Calculated properties

TiMo6Ga in No. 38
functional: DFT (PBEsol)
lowest zone-center optical phonon frequency (negative if imaginary): 119.4 cm⁻¹
electron-phonon coupling constant λ: 0.731
electron mean free path at 300 K: 3.489 nm

Ba2Sr3Pd in Immm, -2.4% biaxial strain in the (001) plane, other dimensions held
functional: DFT (PBEsol)
near-Fermi-level density of states (DOS, window half-width ≈ 0.2 eV): 0.946 states/eV per atom
E_strained − E_unstrained: 6.620 meV per atom
average in-plane stress (tensile positive): -0.997 GPa